Calculated properties

PBEsol predicts that cubic Sn3Y (remark: doubtful) has a density of states within about 0.4 eV of the Fermi energy of 0.472 states/eV per atom.
PBEsol+U gives O2Ti (#12) (using the ZrO2 cell parameters) (remark: doubtful: a control may not isolate what it is meant to, or may not be quite as described) an electron band mass of 5.28 m_e. When unstrained O2Ti (anatase, I41/amd) is measured, the electron mass is 1 m_e (smallest effective mass, slightly oxygen-deficient).